Density: theory against experiment

### Nd3B2N4 (Immm)
| source | value | notes |
|---|---|---|
| r²SCAN | 7.01 g/cm³ | calculated |
| GGA-PBEsol | 7.18 g/cm³ | calculated |
| GGA-PBE | 6.95 g/cm³ | calculated |
| expt. | 7.13 g/cm³ | orthorhombic, calculated from X-ray cell |
| expt. | 7.15 g/cm³ | orthorhombic, single crystal, calculated from X-ray cell |

### β-NH4LiSO4 (Pna21)
| source | value | notes |
|---|---|---|
| r²SCAN | 1.92 g/cm³ | calculated |
| expt. | 1.896 g/cm³ | II, 298 K, X-ray |

### hilgardite-1A (Ca2B5O9Cl·H2O) (P1)
| source | value | notes |
|---|---|---|
| r²SCAN | 2.68 g/cm³ | calculated |
| expt. | 2.71 g/cm³ | hilgardite, triclinic, single crystal |
| expt. | 2.72 g/cm³ | parahilgardite, calculated from X-ray cell |

### Tb2SnS5 (Pbam)
| source | value | notes |
|---|---|---|
| GGA-PBE | 5.83 g/cm³ | calculated |
| r²SCAN+rVV10 | 5.99 g/cm³ | calculated |
| r²SCAN | 5.91 g/cm³ | calculated |
| expt. | 6.002 g/cm³ | orthorhombic, from X-ray cell |

### PuOCl (P4/nmm)
| source | value | notes |
|---|---|---|
| GGA-PBEsol | 9.525 g/cm³ | calculated |
| r²SCAN | 8.9 g/cm³ | calculated |
| r²SCAN+U | 8.84 g/cm³ | calculated |
| expt. | 8.81 g/cm³ | tetragonal, PbFCl type |

### rhombohedral FeF3 (R-3c)
| source | value | notes |
|---|---|---|
| r²SCAN | 3.65 g/cm³ | calculated |
| GGA-PBE | 3.28 g/cm³ | calculated |
| GGA-PBEsol | 3.577 g/cm³ | calculated |
| expt. | 3.52 g/cm³ | 293 K |

### alpha-NaAlO2 (R-3m)
| source | value | notes |
|---|---|---|
| r²SCAN | 3.63 g/cm³ | calculated |
| GGA-PBEsol | 3.59 g/cm³ | calculated |
| DFT-LDA | 3.714 g/cm³ | calculated |
| expt. | 3.61 g/cm³ | α-NaFeO2 type, high-pressure form, synthesised at 110 kbar and 900 C |

### hexagonal Laves phase VBe2
| source | value | notes |
|---|---|---|
| r²SCAN | 3.94 g/cm³ | calculated |
| GGA-PBEsol | 4.024 g/cm³ | calculated |
| GGA-PBE | 3.94 g/cm³ | calculated |
| expt. | 3.834 g/cm³ | X-ray density |

### Chevrel-phase PbMo6S8
| source | value | notes |
|---|---|---|
| GGA-PBEsol | 6.325 g/cm³ | calculated |
| GGA-PBE | 5.98 g/cm³ | calculated |
| r²SCAN | 5.99 g/cm³ | calculated |
| expt. | 6.18 g/cm³ | Chevrel |

### YF3 (Pnma)
| source | value | notes |
|---|---|---|
| GGA-PBE | 4.689 g/cm³ | calculated |
| expt. | 5.069 g/cm³ | orthorhombic YF3 type, X-ray density, X-ray diffraction |
| expt. | 5.07 g/cm³ | - |

### BaFeF4 (Cmc21)
| source | value | notes |
|---|---|---|
| GGA-PBE | 4.71 g/cm³ | calculated |
| GGA-PBEsol | 4.975 g/cm³ | calculated |
| r²SCAN | 4.93 g/cm³ | calculated |
| expt. | 4.74 g/cm³ | - |

### BaMgF4 (Cmc21)
| source | value | notes |
|---|---|---|
| r²SCAN | 4.54 g/cm³ | calculated |
| PBE0 | 4.45 g/cm³ | calculated |
| HSE | 4.45 g/cm³ | calculated |
| expt. | 4.539 g/cm³ | orthorhombic, 293 K, X-ray density |
| expt. | 4.5 g/cm³ | - |